Simulation summary

Calculations on the formation of the As(SH)⁺/SH⁻ ion pair in electron collisions with free As(SH)₂ molecules with r2SCAN-D4//ωB97X-D3(BJ) (remark: not checked against measurements) yield a 0 K thermochemical threshold energy of 8.59 eV.